Computed values

formula	symmetry	system	functional	lowest optical phonon at the zone centre (negative if imaginary) [cm⁻¹]
greenockite (CdS)	-	-	PBEsol	41.79
ordered PbHf$_{0.5}$Zr$_{0.5}$O$_3$	P4/mmm, tetragonal	pressurized to 5 GPa	SevenNet-0 (machine-learned potential)	-131.0
In$_2$GeSiO$_7$	Cm, monoclinic	-	SevenNet-l3i5 (machine-learned potential)	96.16
CrHfCN	R3m, rhombohedral	-	MACE-MPA-0 (machine-learned potential)	119.9